Calculated properties

Formula & System & Theory & eQV_zz/h at the ⁷⁵As nucleus [MHz] & Voronoi spin population of the atom [electrons] \\
\hline
GaAs (gallium(III) arsenide) & tantalum at the gallium position (Ta_Ga), charge +1, spin 1/2, about D2d symmetry, nucleus: As with 4 Ga at 2.45 to 2.46 Å, 4.7 Å from the atom with the most spin, mean of 8 alike & r2SCAN on HSE06 geometries & 6.65 & 0.002 \\